Simulation summary

Crystal	Symmetry	Case	Method	Remark	Surface energy [J m-2]
monoclinic Cu5Ni2 (100)	C2/m	12.4 Å slab	EAM (force field)	-	2.4
alpha-LiSiNO (100)	-	7.9 Å slab	CHGNet 0.3.0 (machine-learned potential)	-	1.2
zinc-blende indium bismuthide (110)	-	7.1 Å slab	optB88-vdW	doubtful: it includes the strain energy of another functional's geometry	0.4
aluminum nitride (10-10)	-	10.8 Å slab	PET-MAD-S 1.6 (machine-learned potential)	-	2.4